Simulation summary

[GGA-PBEsol] HfCu2Rb2S4 (C222, #21): static relative permittivity = 8.6
[r²SCAN] Mo2YLaN6 (Pm, #6), -1.2% uniaxial deformation along [001]: static relative permittivity = 24.8
[GGA-PBEsol] BiTl2YSeS3 (Pm, #6) (remark: doubtful): static relative permittivity = 43.3
[r2SCAN+D3(BJ)] alpha-vanadia, -1.5% (100) biaxial strain: static relative permittivity = 18.8 [experimental value: unstrained V2O5 (Pmmn): static permittivity 13.8]